{"formula": "UPtGa", "sg": "P-62m", "xc": "r²SCAN", "average atomic basin volume of uranium from Bader analysis [Å3]": 20.4, "average atomic basin volume of platinum from Bader analysis [Å3]": 23.7, "average atomic basin volume of gallium from Bader analysis [Å3]": 15.7}
{"formula": "triclinic Rb6InP3", "sg": "P1", "xc": "r2SCAN+rVV10", "energy offset between the first and second valence bands [eV]": 0.00}
{"formula": "triclinic Cu3(PO4)2", "sg": "P-1", "xc": "r²SCAN", "EFG tensor eigenvalue Vzz for P [×10²¹ V/m²]": -2.88, "EFG asymmetry parameter η at the P site": 0.55}
{"formula": "L21 Ni2VGa", "xc": "r²SCAN", "G [GPa]": 47.5, "modulus of elasticity in tension [GPa]": 132, "Poisson's ratio": 0.39, "ρ [g/cm³]": 8.36, "bulk modulus B [GPa]": 206, "universal anisotropy index A^U": 15}
{"formula": "C3H10N2O3", "sg": "P21/c", "xc": "r2SCAN + SOC", "spin-splitting energy ΔE (VB) [meV]": 0.00, "valence-band spin-splitting coefficient α [eV Å]": 0.00, "spin splitting ΔCB [meV]": 0.00, "coefficient α of the linear-in-k spin splitting in the conduction band [eV Å]": 0.00}
{"formula": "hexagonal Mo2Mn3Si", "sg": "P6_3/mmc", "xc": "r²SCAN", "average atomic basin volume of molybdenum from Bader analysis [Å3]": 15.3, "average atomic basin volume of manganese from Bader analysis [Å3]": 11.1, "average atomic basin volume of silicon from Bader analysis [Å3]": 13.9}
{"formula": "Y2Zn6In", "sg": "P-3m1", "xc": "r²SCAN", "imaginary part of the interband dielectric function at 0.5 eV": 92, "imaginary part of the interband dielectric function at 0.75 eV": 59, "imaginary part of the interband dielectric function at 1 eV": 44, "imaginary part of the interband dielectric function at 1.25 eV": 31, "imaginary part of the interband dielectric function at 1.5 eV": 23, "imaginary part of the interband dielectric function at 2 eV": 16}
{"formula": "tetragonal Zn2PdO4", "sg": "P4_122", "xc": "r2SCAN shifted to the HSE06 gap", "zero-frequency electronic refractive index": 2.47, "electronic contribution to the dielectric constant": 6.11, "n(589 nm)": 2.67, "birefringence in the long-wavelength limit": 0.018, "birefringence value (Δn) at λ = 589 nm": 0.039, "Abbe number": 8.7}
{"formula": "monoclinic Pa6C5H", "sg": "C2/m", "xc": "r²SCAN", "D(EF) with spin-orbit interaction [per eV per atom]": 0.63}
{"formula": "triclinic Cd(PF6)Cl", "sg": "P1", "xc": "r2SCAN+rVV10", "valence-band hole effective mass at an angle of 3° to a [m₀]": 5.3, "mh* at 16° from [011] [m₀]": 33}
{"formula": "MgTi3C", "sg": "Pm-3m", "xc": "r²SCAN", "remark": "metallic, and in good metals electrons carry most of the heat", "κel at 300 K from the Wiedemann–Franz relation [W/mK]": 22, "ratio of bulk to shear moduli (K/G)": 1.32, "longitudinal sound velocity [km/s]": 8.49, "shear wave velocity [km/s]": 5.21, "mean sound speed [km/s]": 5.75, "characteristic Debye temperature Θ [K]": 690, "amorphous limit of the lattice thermal conductivity [W/mK]": 1.7}
{"formula": "monoclinic CaAc4S7", "sg": "Cm", "xc": "r2SCAN+rVV10", "calculated smallest direct gap [eV]": 2.05, "calculated E_gap with SO coupling [eV]": 1.82}
{"formula": "monoclinic Ba3Bi2S7", "sg": "C2/m", "xc": "r2SCAN+rVV10", "band center ε_3p − E_VBM of occupied S states [eV]": -1.70}
{"formula": "RbB3N2H12", "sg": "P21/c", "xc": "r2SCAN shifted to the HSE06 gap", "E_onset (direct absorption, α = 1/μm) [eV]": 7.61, "calculated offset of the absorption onset above the band gap [eV]": 0.10, "E_onset (direct absorption, α = 10/μm) [eV]": 7.94, "direct optical absorption coefficient α at λ = 589 nm [per μm]": 0.00, "ideal PCE at 0.5 μm absorber thickness (direct transitions only) [%]": 0.0}
{"formula": "cubic MgRu4Sb12", "sg": "Im-3", "xc": "r²SCAN", "average volume per atom [A^3/atom]": 24}
{"formula": "cubic Na8SnSb4", "sg": "Fd-3m", "xc": "r2SCAN+rVV10", "ratio of bulk to shear moduli (K/G)": 2.10, "longitudinal sound velocity [km/s]": 3.28, "shear wave velocity [km/s]": 1.77, "mean sound speed [km/s]": 1.98, "characteristic Debye temperature Θ [K]": 188, "amorphous limit of the lattice thermal conductivity [W/mK]": 0.39}